First-principles data

When AlFI3* → AlFI2* + I* on D0₂₃-ZrAl3(110), Al-terminated is calculated with r2SCAN+rVV10//rev-vdW-DF2 (remark: this method puts whole depositions too far uphill), the reaction energy with each species adsorbed separately is -1.27 eV.
When the reaction Rh(hfac)(CO)2* + O* → Rh(CO)2* + CF3C(O)2CHC(CF3)O* on Rh(100) (hfac: hexafluoroacetylacetonate) is calculated with rev-vdW-DF2 (remark: this method puts whole depositions too far uphill), the reaction energy with each species adsorbed separately is 0.77 eV.
We ran RPBE//rev-vdW-DF2 on the reaction Ir(MeCp)(chd)* + O* → Ir(cyclo[C(CH2)CHCHCHCH])(chd)* + OH* on Ir(100) (chd: 1,3-cyclohexadiene) (remark: this method puts whole depositions too far uphill; an adsorbate's ring lies on the surface, and has nearly left its metal) and found that its reaction energy with each species adsorbed separately is -1.01 eV.
When the reaction SiH2Cl2* → SiH2Cl* + Cl* on Si-terminated CoSi2(111) precovered with 1.8 PF3 per nm² (lateral cell area: 1.12 nm²) is calculated with RPBE//rev-vdW-DF2 (remark: not checked against measurements), the reaction energy with each species adsorbed separately is -0.30 eV.